Computed values

According to MACE-MPA-0 (machine-learned potential), TiZrNb2Si2 [I4mm] has a compression modulus of 148 GPa.
At the PET-MAD-S 1.6 (machine-learned potential) level, La3Lu2S3Se3Y [Cm, #8] shows a compression modulus of 81 GPa.
At the DFT (PBEsol) level, NbIrCuAl intermetallic [F-43m, #216] shows a compression modulus of 215 GPa.
At the PET-MAD-S 1.6+D3(BJ) (machine-learned potential) level, copper indium aluminum telluride (Cu2InAlTe4) [I-4, #82] shows a compression modulus of 52 GPa.
At the DFT (PBEsol) level, calcium yttrium boride (CaYB4) [P6/mmm, #191] shows a compression modulus of 146 GPa.
At the PET-OMat-S (machine-learned potential) level, TaTiMn4 intermetallic [F-43m, #216] shows a compression modulus of 187 GPa.
At the PET-OMAD-S (machine-learned potential) level, C4Cd3N8Zn [R-3m, #166] shows a compression modulus of 98 GPa.
According to HSE06 hybrid DFT, strontium tin fluoride (SrSnF6) [R-3, #148] has a compression modulus of 45 GPa.
According to DFT (PBEsol), LaIrPt intermetallic [Imma, #74] has a compression modulus of 181 GPa.
According to DFT (PBEsol), magnesium tantalum oxide (Mg2TaO3) [P-3m1, #164] has a compression modulus of 204 GPa.
At the DFT (PBEsol) level, zirconium niobium oxide (ZrNb3O6) [R-3, #148] shows a compression modulus of 143 GPa.
According to DFT (PBEsol), IrSbTe [P213, #198] has a compression modulus of 140 GPa.
According to MACE-MPA-0 (machine-learned potential), Cu2CdGeSe3Te [Cm] has a compression modulus of 49 GPa.
According to MACE-MPA-0 (machine-learned potential), MgY2ZrN4 [I-42m] has a compression modulus of 108 GPa.
According to EAM (force field), Co3Ag2Ni3 intermetallic [P3m1, #156] has a compression modulus of 132 GPa.
At the HSE06 hybrid DFT level, Ba2F2FeO2 [I4/mmm, #139] shows a compression modulus of 85 GPa.
According to DFT (PBEsol), LaMgAsO [P4/nmm] has a compression modulus of 68 GPa.
According to MACE-MPA-0 (machine-learned potential), GePt2SiTi2 [R3m, #160] has a compression modulus of 170 GPa.
According to DFT (PBEsol), copper zirconium phosphide (CuZrP2) [P4/nmm, #129] has a compression modulus of 150 GPa.
At the MACE-MPA-0 (machine-learned potential) level, beryllium zinc cadmium telluride (Be2ZnCdTe4) [Pm, #6] shows a compression modulus of 51 GPa.
According to SevenNet-l3i5 (machine-learned potential), RhCu2Al4 intermetallic [R-3m, #166] has a compression modulus of 116 GPa.
At the PET-MAD-S 1.6 (machine-learned potential) level, Ca2YGa3 intermetallic [P4/mmm, #123] shows a compression modulus of 43 GPa.
At the DFT (PBEsol) level, CaRu2C2 [Fddd] shows a compression modulus of 208 GPa.
At the DFT (PBEsol) level, ordered AlP0.25As0.75 [P-4m2, #115] shows a compression modulus of 76 GPa.
According to PET-MAD-S 1.6 (machine-learned potential), GaAl4P5 [Imm2] has a compression modulus of 80 GPa.
According to SevenNet-0 (machine-learned potential), RbCrSe2 [I-4m2] (remark: doubtful: it relaxed to a cell whose proportions differ from the given one's by over 8%) has a compression modulus of 21 GPa.
At the PET-OMat-S (machine-learned potential) level, iridium silicide (Ir2Si3) [P63/mmc, #194] shows a compression modulus of 187 GPa.
At the PBEsol+D3(BJ) level, GeBiTe3 [R-3] shows a compression modulus of 39 GPa.
According to PET-OMAD-S (machine-learned potential), Cl5Cs2GeI [I4mm, #107] has a compression modulus of 11 GPa.
At the DFT (PBEsol) level, SrNiSi2 [R3m] shows a compression modulus of 85 GPa.
According to HISS, Zr2TiAu [P4/mmm] has a compression modulus of 125 GPa.
According to DFT (PBEsol), Hg3S3TeZn [Pm, #6] has a compression modulus of 57 GPa.